Calculated properties

The reaction [C7H5O]* + HfCp(NMe2)3 → NMe2* + [C7H5O]Hf(C5H5)(NMe2)2* (HfCp(NMe2)3 = (cyclopentadienyl)tris(dimethylamido)hafnium) at a full inhibitor layer of benzaldehyde (bound by benzaldehyde → C7H5O* + ½ H2; 2.0 per nm²) on clean (110) facet of W (1.48 nm² surface unit cell, gas-phase pressure of 10 Pa) was studied in transition-state theory on rev-vdW-DF2//r2SCAN+rVV10 (remark: not checked against measurements; with estimated vibrations), where its log10 of the surface reaction rate constant relative to the adsorbed state, k in s⁻¹, T = 250 °C equals -7.9.
Within transition-state theory on ωB97M-V//r2SCAN+rVV10, the reaction [C2H3O2]* + Ru(tmm)(CO)3 → [C2H3O2]Ru(tmm)(CO)2* + CO (Ru(tmm)(CO)3 = tricarbonyl(trimethylenemethane)ruthenium) at a full inhibitor layer of acetic acid (bound by AcOH + NH2* → C2H3O2* + NH3; 4.3 per nm²), less one molecule per cell, on a-Si$_{3}$N$_{4}$ surface bearing 4.3 NH$_{2}$ groups and 4.3 NH groups per nm² (1.16 nm² surface unit cell, gas-phase pressure of 10 Pa) (remark: not checked against measurements; an unconfirmed saddle; its edge-sharing tetrahedra may be unusually reactive; one patch of a glass that a learned potential made; the slab has a lower form; with estimated vibrations) is found to have a log10 of the surface reaction rate constant relative to the adsorbed state, k in s⁻¹, T = 250 °C of -1.8.
Within transition-state theory on optB88-vdW//r2SCAN+rVV10, the reaction O-H* + Ru(EtCp)2 → O-Ru(EtCp)* + EtCpH (Ru(EtCp)2 = bis(ethylcyclopentadienyl)ruthenium) at a full inhibitor layer of butylphosphonic acid (bound by BuPO3H2 + OH* → PC4H10O3* + H2O; 3.4 per nm²) on OH-terminated amorphous SiO$_{2}$ (4.1 OH nm⁻²) (1.45 nm² surface unit cell, gas-phase pressure of 10 Pa) (remark: not checked against measurements; from a constrained structure, not a true saddle; one patch of a glass that a learned potential made; the slab has a lower form; with estimated vibrations) is found to have a log10 of the surface reaction rate constant relative to the adsorbed state, k in s⁻¹, T = 250 °C of -62.5.
The reaction Hacac → acac* + H* (by O-H scission; Hacac = acetylacetone (enol)) on OH-terminated amorphous Al$_{2}$O$_{3}$ (7.2 OH nm⁻²) (1.11 nm² surface unit cell, gas-phase pressure of 10 Pa) was studied in transition-state theory on ωB97M-V//r2SCAN+rVV10 (remark: r2SCAN+rVV10 missed its lab check on sticking probabilities; a lower path may exist; one patch of a glass that a learned potential made; the slab has a lower form; with estimated vibrations), where its log10 of the surface reaction rate constant relative to the adsorbed state, k in s⁻¹, T = 250 °C equals 2.6.
Within transition-state theory on rev-vdW-DF2//r2SCAN+rVV10, the reaction [C4H9S]* + HfCp2Cl2 → Cl* + [C4H9S]Hf(C5H5)2Cl (HfCp2Cl2 = dichlorobis(cyclopentadienyl)hafnium) at a full inhibitor layer of butanethiol (bound by BuSH + OH* → C4H9S* + H2O; 3.3 per nm²), less one molecule per cell, on OH-terminated amorphous HfO$_{2}$ (6.7 OH nm⁻²) (1.19 nm² surface unit cell, gas-phase pressure of 10 Pa) (remark: not checked against measurements; from a constrained structure, not a true saddle; one patch of a glass that a learned potential made; the constraint may raise the top; the products lie above the transition state; with estimated vibrations) is found to have a log10 of the surface reaction rate constant relative to the adsorbed state, k in s⁻¹, T = 250 °C of 3.6.
Within transition-state theory on rev-vdW-DF2//r2SCAN+rVV10, the reaction [C2H3O2]* + Hf(OtBu)4 → OtBu* + [C2H3O2]Hf(OtBu)3* (Hf(OtBu)4 = tetrakis(tert-butoxo)hafnium) at a full inhibitor layer of acetic acid (bound by AcOH → C2H3O2* + ½ H2; 7.6 per nm²), less one molecule per cell, on clean (0001) facet of Ru (1.57 nm² surface unit cell, gas-phase pressure of 10 Pa) (remark: not checked against measurements; from a constrained structure, not a true saddle; its electronic state is in doubt; with estimated vibrations) is found to have a log10 of the surface reaction rate constant relative to the adsorbed state, k in s⁻¹, T = 250 °C of -37.8.
The reaction Mo(PhEt)2 → Mo(PhEt)* + PhEt* (Mo(PhEt)2 = bis(ethylbenzene)molybdenum) at a full inhibitor layer of pyridine (bound by pyridine → C5H4N* + ½ H2; 4.5 per nm²) on TiN (100), bare (1.78 nm² surface unit cell, gas-phase pressure of 10 Pa) was studied in transition-state theory on rev-vdW-DF2//r2SCAN+rVV10 (remark: not checked against measurements; from a constrained structure, not a true saddle; its electronic state is in doubt; with estimated vibrations), where its log10 of the surface reaction rate constant relative to the adsorbed state, k in s⁻¹, T = 250 °C equals -69.6.